At the HSE12s level, the Hf-Nb compound HfNb (space group Fd-3m) shows a DOS near EF (about ±0.2 eV) of 1.356 states/eV per atom and an avg. Fermi velocity vF of 4.344 10⁵ m/s.
At the DFT (r2SCAN) level, Hf2CS MAX phase shows a DOS near EF (about ±0.2 eV) of 0.180 states/eV per atom.
According to AM05, the Mn-Ni-Ga compound MnNi3Ga2 (space group P-3m1) (+0.75% equibiaxial strain in (0001)) has a DOS near EF (about ±0.2 eV) of 0.603 states/eV per atom, a degree of spin polarisation around EF of -25.01 % and a maximum atom-resolved spin moment of 3.360 μ_B.
According to optB88-vdW, CaAuZn2Pb (space group I4mm) has a DOS near EF (about ±0.2 eV) of 0.420 states/eV per atom.
At the mBEEF level, the titanium germanide Ti3Ge (space group Cmcm) shows a DOS near EF (about ±0.2 eV) of 0.809 states/eV per atom.
According to hybrid DFT (HSE06), ZrNbW2N4 (space group Pmm2) has a DOS near EF (about ±0.2 eV) of 0.180 states/eV per atom.
According to mBEEF, Sc3SeP2 (space group Immm) has a DOS near EF (about ±0.2 eV) of 0.294 states/eV per atom.
According to r²SCAN+rVV10, the Mg-Ta-Co compound MgTaCo2 (space group P4/mmm) (+1.6% (001) biaxial strain, out-of-plane dimension fixed) has a DOS near EF (about ±0.2 eV) of 0.497 states/eV per atom, an avg. Fermi velocity vF of 3.814 10⁵ m/s, a degree of spin polarisation around EF of 28.45 %, a maximum atom-resolved spin moment of 1.052 μ_B, an E_strain of 8.086 meV atom⁻¹ and a mean biaxial stress (tension positive) of 5.450 GPa.
According to GAM, the Li-Rh-Ga compound LiRh2Ga (space group Fm-3m) has a DOS near EF (about ±0.2 eV) of 0.786 states/eV per atom and an avg. Fermi velocity vF of 4.793 10⁵ m/s.
At the r²SCAN+SOC level, the zirconium titanium arsenide ZrTiAs (space group I4/mmm) (P = 15 GPa) shows a DOS near EF (about ±0.2 eV) of 0.445 states/eV per atom.
According to r²SCAN+D3(BJ), Bi4Se2S (space group R-3m) (P = 1.5 GPa) has a DOS near EF (about ±0.2 eV) of 0.081 states/eV per atom.
At the r²SCAN+rVV10 level, ZrReSeTe3 (space group P3m1) shows a DOS near EF (about ±0.2 eV) of 0.587 states/eV per atom.